Computed values

r²SCAN+rVV10 run on RbCuPuTe₃ (Cmcm) finished: distance between the nearest copper and tellurium atoms = 2.60 Å, distance between the nearest plutonium and tellurium atoms = 3.02 Å, distance between the nearest rubidium and tellurium atoms = 3.61 Å